DFT results

When a single Mo adatom on Al(111) under 3% of biaxial compression is calculated with transition-state theory on RPBE (remark: not checked against measurements; the adatom is metastable, as it's lower once it enters or rearranges the surface; functionals disagree on its spin; the prefactor is assumed, and may be tenfold off), the rate per path of hopping in the easiest direction (25 °C) is 2.9e+07 s⁻¹, the rate per path of hopping in the easiest direction (100 °C) is 4.3e+08 s⁻¹, the rate per path of hopping in the easiest direction (250 °C) is 1e+10 s⁻¹ and the rate per path of hopping in the easiest direction (400 °C) is 6.1e+10 s⁻¹.

When an isolated Fe adatom on Mo(211) is calculated with transition-state theory on PBEsol with r2SCAN+rVV10's prefactor (remark: the same calculation in r2SCAN+rVV10 missed its lab check on barriers), the rate per path of hopping in the easiest direction (25 °C) is 19000 s⁻¹, the rate per path of hopping in the easiest direction (100 °C) is 830000 s⁻¹, the rate per path of hopping in the easiest direction (250 °C) is 6.3e+07 s⁻¹ and the rate per path of hopping in the easiest direction (400 °C) is 6.9e+08 s⁻¹.

When an isolated B adatom on Cu(110) is calculated with transition-state theory on PBEsol with r2SCAN+rVV10's prefactor (remark: the same calculation in r2SCAN+rVV10 missed its lab check on barriers; the adatom is metastable, as it's lower once it enters or rearranges the surface), the rate per path of hopping in the easiest direction (25 °C) is 1.5e+09 s⁻¹, the rate per path of hopping in the easiest direction (100 °C) is 8.6e+09 s⁻¹, the rate per path of hopping in the easiest direction (250 °C) is 6.3e+10 s⁻¹ and the rate per path of hopping in the easiest direction (400 °C) is 1.9e+11 s⁻¹.

When an isolated Hf adatom on Ta(100) is calculated with transition-state theory on RPBE with r2SCAN+rVV10's prefactor (remark: the same calculation in r2SCAN+rVV10 missed its lab check on barriers), the rate per path of hopping in the easiest direction (25 °C) is 250 s⁻¹, the rate per path of hopping in the easiest direction (100 °C) is 23000 s⁻¹, the rate per path of hopping in the easiest direction (250 °C) is 4e+06 s⁻¹ and the rate per path of hopping in the easiest direction (400 °C) is 7e+07 s⁻¹.

We ran transition-state theory on PBEsol on a single Ga adatom on Pd(111) (remark: the same calculation in r2SCAN+rVV10 missed its lab check on barriers) and found that its rate per path of hopping in the easiest direction (25 °C) is 3.5e+09 s⁻¹, its rate per path of hopping in the easiest direction (100 °C) is 1.3e+10 s⁻¹ and its rate per path of hopping in the easiest direction (250 °C) is 5.9e+10 s⁻¹.